[PBEsol] K2NaGaAs2 (Ibam), -2% biaxial strain in the (001) plane (remark: doubtful): orientationally averaged electronic relative permittivity ε_r,∞ = 7.736, polarization-averaged long-wavelength refractive index = 2.781
[LDA] LiCaF₃ (Pm-3m, cubic): orientationally averaged electronic relative permittivity ε_r,∞ = 2.526, polarization-averaged long-wavelength refractive index = 1.589, birefringence (n_e − n_o) = 0.000
[PBEsol] MgCd₂SeTe₂ (Cm, monoclinic), +1.5% strain applied along the [010] axis (remark: doubtful): orientationally averaged electronic relative permittivity ε_r,∞ = 7.327, polarization-averaged long-wavelength refractive index = 2.707
[PBEsol] In₂GaAl₂P₅ (R3m, rhombohedral), uniaxially strained by +3.6% along [1-100], zero transverse strain (remark: doubtful): orientationally averaged electronic relative permittivity ε_r,∞ = 10.16, polarization-averaged long-wavelength refractive index = 3.188